revPBE run on TaNbAs2O10 (Pm) finished: calculated widest band gap in the vicinity of the Fermi level = 1.246 eV, calculated gap between the highest occupied and lowest unoccupied levels = 1.246 eV
HSE06+D3(BJ) run on SnO2 (P3121), (0001) surface, 8.3 Å film finished: calculated E_g = 3.4 eV; vs experiment: bulk SnO2 (phase not stated): band gap 3.6 eV (macroscopic bulk)